When a (11-20)-oriented PtPd₂Ni₄ surface (R3m, No. 160) (5.3 Å thick film) is calculated with r2SCAN, the surface energy per unit area is 2.00 J/m². When a (010)-oriented Sc₅HfZn₆ surface (Cmmm, No. 65) (7.0 Å thick film) is calculated with mBEEF (remark: doubtful: it includes the strain energy of another functional's geometry), the surface energy per unit area is 1.37 J/m². When a (001)-oriented ZrBi surface (P2₁3, No. 198) (11.5 Å thick film) is calculated with LDA (remark: doubtful: it includes the strain energy of another functional's geometry), the surface energy per unit area is 1.18 J/m². When a (100)-oriented Ba₃SiCl₂ surface (Immm, No. 71) (11.7 Å thick film) is calculated with PET-OMAD-S+D3(BJ) (machine-learned potential), the surface energy per unit area is 0.68 J/m². We ran HSE06 on a (100)-oriented MnAu₃ surface (I4/mmm, No. 139) (8.0 Å thick film) (remark: doubtful: it includes the strain energy of another functional's geometry) and found that its surface energy per unit area is 1.10 J/m². We ran WC on a (10-10)-oriented Mg₅In surface (R32, No. 155) (7.9 Å thick film) (remark: doubtful: it includes the strain energy of another functional's geometry) and found that its surface energy per unit area is 0.83 J/m². We ran WC on a (100)-oriented TaVO₅ surface (P4/n, No. 85) (6.8 Å thick film) (remark: doubtful: it includes the strain energy of another functional's geometry) and found that its surface energy per unit area is 0.60 J/m². When a (110)-oriented NbPd₂ surface (I4/mmm, No. 139) (11.8 Å thick film) is calculated with optB88-vdW (remark: doubtful: it includes the strain energy of another functional's geometry), the surface energy per unit area is 1.88 J/m². When a (110)-oriented BeH₂ surface (I-42d, No. 122) (8.3 Å thick film) is calculated with PET-OMat-S (machine-learned potential), the surface energy per unit area is 0.92 J/m². When a (11-20)-oriented CaPtAl₂ surface (R3m, No. 160) (4.3 Å thick film) is calculated with r2SCAN+SOC (remark: doubtful: it includes the strain energy of another functional's geometry), the surface energy per unit area is 1.20 J/m². When a (010)-oriented BaGa₂Ge₂ surface (Cmcm, No. 63) (10.7 Å thick film) is calculated with optB88-vdW (remark: doubtful: it includes the strain energy of another functional's geometry), the surface energy per unit area is 0.68 J/m². When a (100)-oriented Zn₆S₅Te surface (C2, No. 5) (17.4 Å thick film) is calculated with PET-OMAD-S (machine-learned potential), the surface energy per unit area is 0.49 J/m².